| Compound | Case | Functional | Remark | Result |
|---|---|---|---|---|
| Al(CH3CH(CH2)CH3)3I* → Al(CH3CH(CH2)CH3)3* + I* step on Al-terminated ZrAl3(110) in the D0₂₃ (tI16) structure | - | harmonic transition-state theory on rev-vdW-DF2 | this method missed its lab check on barriers; an adsorbate has partly split; a reactant or product has no intact minimum | log10(k_f/s⁻¹) at 200 °C 5.6; log10(k_f/s⁻¹) at 300 °C 6.7; log10(k_f/s⁻¹) at 400 °C 7.5 |
| surface reaction BF(ads) → B(ads) + F(ads) on Ir(100) | - | optB88-vdW//rev-vdW-DF2 | not checked against measurements | ΔE of reaction with adsorbates at infinite separation 1.23 eV |
| Ruddlesden-Popper Ca4Zr3O10 | (001) film at +2% biaxial strain, space group Pc, the ideal Ruddlesden-Popper cell's axes a ≤ b, single domain at 0 K and fixed strain | DFT-PBEsol | not checked against measurements; the Ruddlesden-Popper cell can't hold tilts that may lower it; the cell is polar, so this may be a frozen ferroelectric's response | large-signal out-of-plane permittivity over ±1 MV/cm 23.2; out-of-plane polarization change ΔP_⊥ under a field of 1 MV/cm applied in the stiffer sense 1.95 μC cm⁻²; stored energy density at an out-of-plane field of 1 MV/cm in the stiffer direction 0.97 J/cm³ |
| amorphous gallium zinc oxide with an atomic Ga:Zn ratio of 2:1 | Ga atom (bonded to 5 O; to 4 O without the defect; 3.47 Å from the defect) at interstitial H (charge -1; as a hydroxyl; nearest metals Zn at 2.4 Å, Ga at 2.4 Å, Ga at 2.4 Å, Zn at 2.5 Å and Ga at 2.6 Å) | DFT-r2SCAN | not checked against measurements; a learned potential made the glass; metals trap two of the electrons; includes a lasting rearrangement of the glass; without the cell's charged background, about 0.2 eV higher per unit of positive charge; with the core hole its sign may differ | initial-state Ga 1s binding energy relative to the average for gallium in the defect-free film -0.26 eV; initial-state Ga 1s core-level binding energy shift relative to the same atom in the defect-free structure -0.39 eV |
| TS2 for Ta–O cleavage in TaO(OH)2-OTaO(OH)2 (Ta2O5 cluster model) by F⁻ in water | 2 further explicit waters, etchant at 1 mol/L, a path on which the metal first binds the new group; at this point: Ta-O breaks | ωB97M-V/SMD//B3LYP-D4 | - | Wiberg bond index of the Ta–O bond to the leaving group 0.06; IAO-derived charge of the tantalum center 1.97 e; IAO charge on the leaving O -0.81 e |
| Si(100)-(2×1), with one OH and one H on each dimer, and every OH on the same side of the row | N atom (in a molecule with no bond to the surface; bonded to H and 2 Si; accepting an H bond from O, donating an H bond to O) of intact adsorbed SiMe3(NHSiMe3), coverage 0.85 per nm² | HSE06 ΔSCF on r2SCAN+rVV10 geometries | not checked against measurements; the surface is metastable, as it has a lower form | core-level N 1s binding-energy shift relative to N bonded to H and 2 Si in gaseous SiMe3(NHSiMe3) -0.74 eV |
| a-In–Ga–Zn–O with cation ratio In:Ga:Zn = 3:2:1 | O atom (bonded to 2 In and 1 Ga; 3.08 Å from the defect) at an O vacancy (charge +2; the missing O was bonded to 3 In and 1 Ga; nearest metals In at 2.3 Å, In at 2.4 Å, Ga at 2.4 Å, In at 2.5 Å and Ga at 3.7 Å) | LAK on r2SCAN geometries | such values missed their lab check; a learned potential made the glass | nuclear quadrupole coupling constant C_Q of ¹⁷O 4.92 MHz |
| 2H-AlN | N-site C next to Al-site Ge, charge +1, spin 1/2, about Cs symmetry, nucleus: N with 4 Al at 1.88 to 1.93 Å, 3.09 Å from the atom with the most spin | DD-PBE0 on HSE06 geometries | - | isotropic ¹⁴N hfcc 6.04 MHz; axial part b of the ¹⁴N hyperfine interaction (A∥ = a_iso + 2b) 3.38 MHz; ¹⁴N quadrupole coupling constant e²qQ/h 0.48 MHz; N↑ − N↓ in the atom's Voronoi cell 0.061 electrons |